- gas-phase reaction [Y(tBu)3]2 → 2 Y(tBu)3: a collision-limit estimate on ωB97M-V//PBE0-D3(BJ) (remark: not checked against measurements) log10(k∞,max/s⁻¹) at 200 °C 0.7, log10(k∞,max/s⁻¹) at 300 °C 4.3, log10(k∞,max/s⁻¹) at 400 °C 6.8
- gaseous ZnEt2(py)⁺, doublet, cation of: diethyl(pyridine)zinc: ωB97X-D3(BJ) zero-point energy correction 5.987 eV
- isolated system of one neutral vanadium atom and one neutral bromine atom, lowest electronic state found, relative to the separate atoms: scalar-relativistic Hartree-Fock (remark: not checked against measurements) interaction energy at a separation of 0.25 Å 8575.3 eV, interaction energy at a separation of 0.3 Å 5607.2 eV, interaction energy at a separation of 0.35 Å 3891.5 eV, interaction energy at a separation of 0.4 Å 2671.2 eV, interaction energy at a separation of 0.45 Å 1867.3 eV, interaction energy at a separation of 0.5 Å 1348.0 eV
- 2H-phase MoTe2 (P63/mmc) with 12.5% substitution of Ta for Mo (dopant density 1.6×10²¹ cm⁻³), bulk layered crystal, periodic array of neutral dopants, at the undoped r2SCAN+rVV10 lattice, no spin-orbit coupling: TASK on r2SCAN+rVV10 geometries (remark: the same calculation in HSE06 missed its lab check; the band is ill-defined at some k-points; the mass is rough, as the band is strongly mixed; the sampled k-points may miss some valleys) optical effective mass of holes m*_opt 1.38 m₀, unscreened Drude plasma energy 1.27 eV
- 4H-SiC, Cl at the C position complexed with N at the C position, 4H polytype, charge 0, on the C site with 4 Si at 1.88 to 1.90 Å, atom: Si with 1 N at 1.78 Å, 2 C at 1.88 Å and 1 Si at 2.33 Å, 1.8 Å from the defect: PBEsol ΔSCF on r2SCAN geometries (remark: such values missed their lab check; the frozen core may make Si's shifts 10 to 20% too large) silicon 2p core-electron binding energy minus its value at the same site in the defect-free lattice -0.10 eV, Si 2p XPS chemical shift vs. the mean of all silicon sites in the defect-free crystal -0.12 eV
- wurtzite Al0.75Sc0.25N with In on 8.33% of the cation sites, stress-free, one quasi-random Al32Sc12In4N48 cell: r2SCAN+rVV10 effective coordination number around Al 4.0, mean bond length of aluminum atoms 1.906 Å, effective coordination number around In 4.0, mean bond length of indium atoms 2.122 Å, effective coordination number around Sc 4.0, mean bond length of scandium atoms 2.078 Å
- amorphous In-Zn oxide (In:Zn = 1:3), O atom (neighbours Zn at 1.98 Å (which has 4 O), Zn at 2.09 Å (4 O), In at 2.13 Å (5 O), In at 2.14 Å (5 O)), defect-free, quenched sample 3, rearranged to a lower form, 1 eV broadening, energy scale calibrated to ZnO's measured peak: r2SCAN with half a core hole (remark: such values missed their lab check; a learned potential made the glass) photon energy at which the O K-edge absorption cross section first reaches 0.25 Mb 531.49 eV, centroid energy of the O K-edge absorption spectrum between 528 and 548 eV 538.71 eV, E_peak (O K-edge XAS, peak 1 of 3) 535.3 eV, energy position of oxygen K-edge XANES peak 2 of 3 537.3 eV, O K-edge XANES peak position (peak 3 of 3) 542.8 eV
- low-density a-InGaZnO4 model with ρ = 5.24 g·cm⁻³, O atom (bonded to 1 In, 1 Ga and 1 Zn; 3.53 Å from the defect) at an O vacancy (charge 0; the missing O was bonded to 1 In, 1 Ga and 1 Zn; nearest metals In at 1.4 Å, Ga at 1.4 Å, Zn at 2.6 Å, Zn at 3.4 Å and Zn at 3.5 Å): DFT-r2SCAN (remark: not checked against measurements; a learned potential made the glass; with the core hole its sign may differ) O 1s binding energy shift in the initial-state approximation, relative to the O mean in the pristine film -0.10 eV, initial-state O 1s core-level binding energy shift relative to the same atom in the defect-free structure -0.03 eV
- fragmentation of adsorbed MoO(OH)Br2 into MoOBr2 and OH adspecies on Si-terminated t-MoSi2(112): RPBE//rev-vdW-DF2 (remark: the surface itself rearranges) reaction barrier measured from the adsorbed reactant 0.05 eV
- gas-phase dissociation AlH3(SMe2) → AlH3 + Me2S: r2SCAN-D4//ωB97X-D3(BJ) (remark: not checked against measurements) BDE(0 K) 0.98 eV
- interstitial O near the interface of SiO2 on Si3N4, 2.9 Å into the amorphous Si3N4 from interface 1, bonded to 2 Si at charge +1, bonded to 2 Si at charge -2, Fermi level at the VBM of amorphous Si3N4, against O2 molecules: HISS (remark: one site in one model; includes a wider rearrangement of the stack; not checked against measurements) formation energy of the defect with charge q = +1 -4.54 eV, formation energy of the defect with charge q = 0 -3.66 eV
- Au in Fm-3m, #225, Sb on Au's site at the top of the slip by 1/6[11-2] on (111): RPBE on r2SCAN geometries (remark: not checked against measurements) ΔE_seg (site adjacent to the fault plane, nearest position, negative = segregation favored) -0.094 eV
- the gas-phase reaction MgCp(OtBu) → MgCp + OtBu: a collision-limit estimate on ωB97M-V//PBE0-D3(BJ) (remark: not checked against measurements) log10(k∞,max/s⁻¹) at 200 °C -25.9, log10(k∞,max/s⁻¹) at 300 °C -18.0, log10(k∞,max/s⁻¹) at 400 °C -12.4
- amorphous HfO2 with 6.7 OH per nm², reaction [C6H6N]* + MoCl5 → Cl* + [C6H6N]MoCl4 at a full inhibitor layer of aniline (bound by aniline + OH* → C6H6N* + H2O; 4.2 per nm²), less one molecule per cell,, 1.19 nm² cell: r2SCAN+rVV10 (remark: not checked against measurements; in the adsorbed product the ligand only bridges to the surface; one patch of a glass that a learned potential made) reaction energy from the separated reactants to the adsorbed products -1.18 eV
- bare Mo(110), reaction MoOCl4 → MoOCl3* + Cl* at a full inhibitor layer of trimethoxy(propyl)silane (bound by Si(nPr)(OMe)3 → SiC5H13O2* + CH2O* + ½ H2; 2.0 per nm²), 1.54 nm² cell: r2SCAN+rVV10 (remark: not checked against measurements; the inhibitors move aside, over an unknown barrier) reaction energy from the separated reactants to the adsorbed products -4.11 eV
- In-Ga-Zn oxide (amorphous, 10:1:1 metal atomic ratio), O atom (neighbours Ga at 1.89 Å (which has 5 O), In at 2.16 Å (6 O), In at 2.26 Å (6 O), In at 2.33 Å (6 O)), defect-free, quenched sample 3: DFT-r2SCAN (remark: not checked against measurements; a learned potential made the glass) O 1s binding energy shift in the initial-state approximation, relative to the O mean in the pristine film 0.02 eV